DFT results

Formula; Space group; System; Method; Result
ScSe (scandium monoselenide); P63/mmc; (11-20) facet, t_film = 3.7 Å; PET-MAD-S 1.6 (machine-learned potential); surface energy 0.75 J/m2
Pt4Pd3; Immm; (010) surface, 3.9 Å film; HISS; density of states within about 0.2 eV of the Fermi level 0.736 states/eV per atom
Ni3In7; Im-3m; Pb_In defect (4-fold site), on 1 of 28 sublattice sites; optB88-vdW; density of states within about 0.4 eV of the Fermi level 0.285 states/eV per atom
La3NiSn (10-10); P63/mmc; t_film = 12.8 Å; HISS; computed band gap 0.00 eV